1. Hf3Cu in P4/mmm, Zn substituting for Cu, 1 in 8: SevenNet-0 (machine-learned potential) ΔE_sub 0.1 eV
2. YZnSn in P63/mmc, #194, In_Sn center, 1 in 12: HSE06 (remark: doubtful) ΔE_sub 0.4 eV
3. CoNi6Cu in P4/mmm, #123, Zn_Ni center (next to 4 Co and 8 Ni), 1 in 24: PBEsol ΔE_sub -0.2 eV
4. Ni3In in P63/mmc, #194, Cu_Ni center, 1 in 18: PBEsol ΔE_sub 0.0 eV